Calculated properties

ωB97M-V/SMD//B3LYP-D4 predicts that the second transition state in the aqueous oxidation of the Si-Si bond of SiF3-Si(SiH3)2GeH3 (a cluster model of SiGe) by HO2⁻ (3 further explicit waters, etchant at 1 mol/L, multistep oxidation; at this point: Si-O forms, Si-Si breaks, O-O breaks and H transfer) has a Si(central)–Si(leaving) Wiberg index of 0.56, an IAO partial charge of the central Si of 1.83 e and an IAO partial charge of the leaving silicon atom of -0.18 e. ωB97M-V/SMD//B3LYP-D4 predicts that the first transition state in the aqueous cleavage of the Si-Si bond of Si(SiH3)(OH)2-SiH3 (a cluster model of silicon) by HF2⁻ (1 further explicit water, etchant at 1 mol/L, associative path; at this point: Si-F forms) (remark: the vibrations don't confirm a saddle) has a Si(central)–Si(leaving) Wiberg index of 0.93, an IAO partial charge of the central Si of 1.11 e, an IAO partial charge of the leaving silicon atom of 0.34 e and a Wiberg bond index (WBI) for the incipient Si–F bond of 0.16. ωB97M-V/SMD//B3LYP-D4 predicts that the second transition state in the aqueous oxidation of the Si-Si bond of SiH(OH)-SiH2 in the ring SiH(OH)(SiH2)5 (a cluster model of amorphous silicon) by H2O2 (3 further explicit waters, etchant at 1 mol/L, multistep oxidation; at this point: Si-O forms, Si-Si breaks, O-O breaks and 2 H transfers) has a Si(central)–Si(leaving) Wiberg index of 0.71, an IAO partial charge of the central Si of 0.85 e and an IAO partial charge of the leaving silicon atom of 0.14 e. ωB97M-V/SMD//B3LYP-D4 gives the first intermediate in the aqueous cleavage of the Si-Si bond of SiHF-Si on an edge of a ten-atom cage cut from silicon and capped with H, as on a (100) face (a cluster model of silicon) by OH⁻ with N(CH3)4⁺ (3 further explicit waters, etchant at 1 mol/L, its parts already together, associative path; at this point: adduct) a Si(central)–Si(leaving) Wiberg index of 0.93, an IAO partial charge of the central Si of 0.79 e, an IAO partial charge of the leaving silicon atom of 0.00 e and a WBI of the newly formed Si–O bond of 0.53. ωB97M-V/SMD//B3LYP-D4 gives the third transition state (TS3) in the aqueous cleavage of the Si-Si bond of Si(SiH3)(OH)2-SiH3, a cluster model of silicon, by HF2⁻ (4 further explicit waters, etchant at 1 mol/L, associative path; at this point: Si-Si breaks) a Si(central)–Si(leaving) Wiberg index of 0.22, an IAO partial charge of the central Si of 1.49 e and an IAO partial charge of the leaving silicon atom of -0.23 e. ωB97M-V/SMD//B3LYP-D4 predicts that the first transition state in the aqueous cleavage of the Si-Si bond of SiF3-SiH2CH3 (a cluster model of carbon-doped silicon) by HF2⁻ (3 further explicit waters, etchant at 1 mol/L, associative path; at this point: Si-F forms) has a Si(central)–Si(leaving) Wiberg index of 0.91, an IAO partial charge of the central Si of 1.64 e, an IAO partial charge of the leaving silicon atom of 0.59 e and a Wiberg bond index (WBI) for the incipient Si–F bond of 0.17. ωB97M-V/SMD//B3LYP-D4 gives the third transition state in the aqueous oxidation of the Si-Si bond of SiHF2-SiH3 (a cluster model of silicon) by H2O2 with F⁻ (3 further explicit waters, etchant at 1 mol/L, its parts already together, multistep oxidation; at this point: Si-O forms, Si-Si breaks, O-O breaks and 3 H transfers) a Si(central)–Si(leaving) Wiberg index of 0.69, an IAO partial charge of the central Si of 1.45 e and an IAO partial charge of the leaving silicon atom of 0.26 e. ωB97M-V/SMD//B3LYP-D4 predicts that the first transition state in the aqueous oxidation of the Si-Si bond of Si(OH)3-SiH2PH2 (a cluster model of phosphorus-doped silicon) by HO2⁻ (3 further explicit waters, etchant at 1 mol/L, multistep oxidation; at this point: Si-O forms) has a Si(central)–Si(leaving) Wiberg index of 0.87, an IAO partial charge of the central Si of 1.53 e, an IAO partial charge of the leaving silicon atom of 0.29 e and a Wiberg bond index (WBI) for the incipient Si–O bond of 0.18. ωB97M-V/SMD//B3LYP-D4 predicts that the first transition state in the aqueous cleavage of the Si-Si bond of SiH(OH)2-SiH3 (a cluster model of silicon) by HF2⁻ with NH4⁺ (3 further explicit waters, etchant at 1 mol/L, its parts already together, associative path; at this point: Si-F forms) has a Si(central)–Si(leaving) Wiberg index of 0.93, an IAO partial charge of the central Si of 1.21 e, an IAO partial charge of the leaving silicon atom of 0.33 e and a Wiberg bond index (WBI) for the incipient Si–F bond of 0.19. ωB97M-V/SMD//B3LYP-D4 predicts that the first intermediate in the aqueous cleavage of the Si-Si bond of Si(NH2)3-SiH3 (a cluster model of silicon-rich nitride) by OH⁻ (3 further explicit waters, etchant at 1 mol/L, associative path; at this point: adduct) has a Si(central)–Si(leaving) Wiberg index of 0.68, an IAO partial charge of the central Si of 1.49 e, an IAO partial charge of the leaving silicon atom of 0.07 e and a WBI of the newly formed Si–O bond of 0.50. ωB97M-V/SMD//B3LYP-D4 predicts that the second transition state in the aqueous oxidation of the Si-Si bond of SiH(OH)-SiH2 in the ring SiH(OH)(SiH2)5 (a cluster model of amorphous silicon) by peracetic acid (3 further explicit waters, etchant at 1 mol/L, multistep oxidation; at this point: Si-O forms, Si-Si breaks and O-O breaks) has a Si(central)–Si(leaving) Wiberg index of 0.75, an IAO partial charge of the central Si of 0.87 e and an IAO partial charge of the leaving silicon atom of 0.18 e. ωB97M-V/SMD//B3LYP-D4 predicts that the first transition state in the aqueous cleavage of the Si-Si bond of SiH3-SiH3 (a cluster model of silicon) by HF (6 further explicit waters, etchant at 1 mol/L, associative path; at this point: Si-F forms) has a Si(central)–Si(leaving) Wiberg index of 1, an IAO partial charge of the central Si of 0.47 e, an IAO partial charge of the leaving silicon atom of 0.37 e and a Wiberg bond index (WBI) for the incipient Si–F bond of 0.14. ωB97M-V/SMD//B3LYP-D4 gives the first transition state in the aqueous cleavage of the Si-Si bond of Si(OH)3-Si(SiH3)(GeH3)2 (a cluster model of SiGe) by HF (3 further explicit waters, etchant at 1 mol/L, associative path; at this point: Si-F forms and H transfer) a Si(central)–Si(leaving) Wiberg index of 0.86, an IAO partial charge of the central Si of 1.58 e, an IAO partial charge of the leaving silicon atom of -0.17 e and a Wiberg bond index (WBI) for the incipient Si–F bond of 0.21. ωB97M-V/SMD//B3LYP-D4 gives the second transition state in the aqueous oxidation of the Si-Si bond of SiH(OSiH3)(SiH3)-SiH3 (a cluster model of silicon's native oxide) by peracetic acid with HF (3 further explicit waters, etchant at 1 mol/L, its parts already together, multistep oxidation; at this point: Si-O forms, Si-Si breaks, O-O breaks and H transfer) a Si(central)–Si(leaving) Wiberg index of 0.79, an IAO partial charge of the central Si of 0.82 e and an IAO partial charge of the leaving silicon atom of 0.34 e. ωB97M-V/SMD//B3LYP-D4 gives the first intermediate of the wet-etch step in which aqueous F⁻ breaks the Si-Si bond of SiH(SiH3)2-SiH3 (cluster model of silicon) (1 further explicit water, etchant at 1 mol/L, associative path; at this point: adduct) a Si(central)–Si(leaving) Wiberg index of 0.97, an IAO partial charge of the central Si of 0.37 e, an IAO partial charge of the leaving silicon atom of 0.34 e and a WBI of the newly formed Si–F bond of 0.28. ωB97M-V/SMD//B3LYP-D4 predicts that the second transition state in the aqueous oxidation of the Si-Si bond of SiF3-Si(OH)3 (a cluster model of silicon) by peracetic acid (3 further explicit waters, etchant at 1 mol/L, multistep oxidation; at this point: Si-O forms, Si-Si breaks, O-O breaks and H transfer) has a Si(central)–Si(leaving) Wiberg index of 0.61, an IAO partial charge of the central Si of 1.67 e and an IAO partial charge of the leaving silicon atom of 1.47 e. ωB97M-V/SMD//B3LYP-D4 gives SiH2(SiH3)-SiH3 (Si cluster model), second transition state of Si-Si bond cleavage by HF2⁻ in aqueous solution (4 further explicit waters, etchant at 1 mol/L, associative path; at this point: Si-Si breaks and 2 H transfers) a Si(central)–Si(leaving) Wiberg index of 0.09, an IAO partial charge of the central Si of 0.88 e and an IAO partial charge of the leaving silicon atom of -0.08 e. ωB97M-V/SMD//B3LYP-D4 predicts that the intermediate in the aqueous cleavage of the Si-Si bond of SiF2-Si on an edge of a ten-atom cage cut from silicon and capped with H, as on a (100) face (a cluster model of silicon) by water (helped by H3PO4) (3 further explicit waters, etchant at 1 mol/L, associative path; at this point: adduct) has a Si(central)–Si(leaving) Wiberg index of 0.90, an IAO partial charge of the central Si of 1.20 e, an IAO partial charge of the leaving silicon atom of -0.02 e and a WBI of the newly formed Si–O bond of 0.67. ωB97M-V/SMD//B3LYP-D4 predicts that the second transition state in the aqueous oxidation of the Si-Si bond of SiH2-Si on an edge of a ten-atom cage cut from silicon and capped with H, as on a (100) face (a cluster model of silicon) by peracetic acid with HF (3 further explicit waters, etchant at 1 mol/L, its parts already together, multistep oxidation; at this point: Si-O forms, Si-Si breaks and O-O breaks) has a Si(central)–Si(leaving) Wiberg index of 0.77, an IAO partial charge of the central Si of 0.59 e and an IAO partial charge of the leaving silicon atom of 0.01 e. ωB97M-V/SMD//B3LYP-D4 gives the first intermediate in the aqueous cleavage of the Si-Si bond of Si(OH)3-Si(SiH3)3 (a cluster model of silicon) by F⁻ (3 further explicit waters, etchant at 1 mol/L, associative path; at this point: adduct) a Si(central)–Si(leaving) Wiberg index of 0.81, an IAO partial charge of the central Si of 1.61 e, an IAO partial charge of the leaving silicon atom of -0.28 e and a WBI of the newly formed Si–F bond of 0.44. ωB97M-V/SMD//B3LYP-D4 gives the transition state in the aqueous cleavage of the Si-Si bond of SiH2(SiH3)-SiH3 (a cluster model of silicon) by water (no further explicit waters, etchant at 1 mol/L, direct path with no adduct; at this point: Si-O forms, Si-Si breaks and H transfer) a Si(central)–Si(leaving) Wiberg index of 0.33, an IAO partial charge of the central Si of 0.67 e, an IAO partial charge of the leaving silicon atom of -0.13 e and a Wiberg bond index (WBI) for the incipient Si–O bond of 0.49. ωB97M-V/SMD//B3LYP-D4 gives the first intermediate in the aqueous cleavage of the Si-Si bond of SiH(OH)2-SiH3 (a cluster model of silicon) by OH⁻ with N(CH3)4⁺ (3 further explicit waters, etchant at 1 mol/L, its parts already together, associative path; at this point: adduct) a Si(central)–Si(leaving) Wiberg index of 0.88, an IAO partial charge of the central Si of 1.25 e and an IAO partial charge of the leaving silicon atom of 0.24 e.